{"formula": "Cs3Rb3S2Se", "sg": "P-62m, No. 189", "xc": "r2SCAN+rVV10", "density [g/cm³]": 3.92, "energy above competing phases [meV/atom]": 10, "cohesive energy [eV/atom]": 2.80}
{"formula": "LiO5TiV", "sg": "Aem2, No. 39", "xc": "r2SCAN", "density [g/cm³]": 3.22, "energy above competing phases [meV/atom]": 52, "cohesive energy [eV/atom]": 5.92}
{"formula": "BaGd2O5Pt", "sg": "P4/mbm, No. 127", "xc": "r2SCAN", "density [g/cm³]": 9.31, "energy above competing phases [meV/atom]": -16, "cohesive energy [eV/atom]": 6.23}
{"formula": "CoMnS2", "sg": "P-4m2, No. 115", "xc": "r2SCAN", "density [g/cm³]": 3.77, "energy above competing phases [meV/atom]": 23, "cohesive energy [eV/atom]": 4.26}
{"formula": "ORb2", "sg": "R-3m, No. 166", "xc": "rev-vdW-DF2", "density [g/cm³]": 3.59, "energy above competing phases [meV/atom]": 30, "experiment": "ORb2 (cubic, Fm-3m): density 4 g/cm³ (298 K)"}
{"formula": "HfScSi", "sg": "Fmmm, No. 69", "xc": "PBE", "density [g/cm³]": 7.20, "energy above competing phases [meV/atom]": 94, "cohesive energy [eV/atom]": 5.65, "states at Fermi level [per eV per atom]": 1.30}
{"formula": "CaCuN", "sg": "P4/mmm, No. 123", "xc": "r2SCAN", "density [g/cm³]": 4.26, "energy above competing phases [meV/atom]": 89, "cohesive energy [eV/atom]": 4.16, "states at Fermi level [per eV per atom]": 0.15}
{"formula": "AlCRh3", "sg": "Pm-3m, No. 221", "xc": "r2SCAN", "density [g/cm³]": 8.99, "energy above competing phases [meV/atom]": 185, "cohesive energy [eV/atom]": 5.79, "states at Fermi level [per eV per atom]": 0.18}
{"formula": "CoH2O2", "sg": "C2/m, No. 12", "xc": "r2SCAN+rVV10", "density [g/cm³]": 3.45, "energy above competing phases [meV/atom]": 87, "cohesive energy [eV/atom]": 4.12, "experiment": "CoH2O2 (β, C6 type, P-3m1): density 3.81 g/cm³"}
{"formula": "LiO5SbSi", "sg": "Cc, No. 9", "xc": "r2SCAN", "density [g/cm³]": 4.28, "energy above competing phases [meV/atom]": 5, "cohesive energy [eV/atom]": 5.16}
{"formula": "F6PbZn", "sg": "R-3, No. 148", "xc": "r2SCAN", "density [g/cm³]": 5.81, "energy above competing phases [meV/atom]": -44, "cohesive energy [eV/atom]": 3.49}
{"formula": "BaGa2Ge4", "sg": "C2/m", "xc": "PBEsol", "density [g/cm³]": 5.52, "states at Fermi level [per eV per atom]": 0.29}
{"formula": "AsGeTa", "sg": "P4/nmm, No. 129", "xc": "r2SCAN", "density [g/cm³]": 10.74, "energy above competing phases [meV/atom]": 33, "cohesive energy [eV/atom]": 5.29, "states at Fermi level [per eV per atom]": 0.26}
{"formula": "KInBr3", "sg": "P-3", "xc": "r2SCAN", "density [g/cm³]": 3.76, "energy above competing phases [meV/atom]": -32, "cohesive energy [eV/atom]": 2.85}
{"formula": "Cl4Lu2S", "sg": "P-1, No. 2", "xc": "PBE", "density [g/cm³]": 4.48, "energy above competing phases [meV/atom]": 86, "cohesive energy [eV/atom]": 4.59}
{"formula": "H2O2Sr", "sg": "P63mc, No. 186", "xc": "r2SCAN+rVV10", "density [g/cm³]": 3.61, "energy above competing phases [meV/atom]": 123, "cohesive energy [eV/atom]": 4.35}
{"formula": "KNiP", "sg": "P63/mmc, No. 194", "xc": "r2SCAN+rVV10", "density [g/cm³]": 3.38, "energy above competing phases [meV/atom]": 156, "cohesive energy [eV/atom]": 3.48, "states at Fermi level [per eV per atom]": 0.91}
{"formula": "barytocalcite Ba0.5Ca0.5CO3", "xc": "PBE", "density [g/cm³]": 3.56, "energy above competing phases [meV/atom]": 6, "cohesive energy [eV/atom]": 6.10, "experiment": "density 3.65 g/cm³ (barytocalcite, calculated from X-ray cell)"}
{"formula": "TmIr4Ga2B", "sg": "P2/m", "xc": "r2SCAN", "density [g/cm³]": 15.97, "energy above competing phases [meV/atom]": 104, "states at Fermi level [per eV per atom]": 0.17}
{"formula": "IrLa2O6", "sg": "P21/c, No. 14", "xc": "r2SCAN", "density [g/cm³]": 7.12, "cohesive energy [eV/atom]": 6.03}
{"formula": "FeLaRb8", "sg": "P-3m1, No. 164", "xc": "r2SCAN", "density [g/cm³]": 2.00, "energy above competing phases [meV/atom]": 101, "cohesive energy [eV/atom]": 1.36, "states at Fermi level [per eV per atom]": 0.72}
{"formula": "NaMgAlF6", "sg": "P-31c", "xc": "r2SCAN", "density [g/cm³]": 2.95, "energy above competing phases [meV/atom]": 8, "cohesive energy [eV/atom]": 4.98}
{"formula": "B2HgO4", "sg": "C2/c, No. 15", "xc": "r2SCAN", "density [g/cm³]": 5.90, "cohesive energy [eV/atom]": 5.38}
{"formula": "AuTm2", "sg": "Pnma, No. 62", "xc": "r2SCAN", "density [g/cm³]": 11.97, "states at Fermi level [per eV per atom]": 0.70}